Computed values

| compound | symmetry | theory | mean bond length between the Cs site and its 4 nearest neighbours [Å] |
|---|---|---|---|
| Cs2Sn2O5 | C2/m | r2SCAN meta-GGA | 3.128 |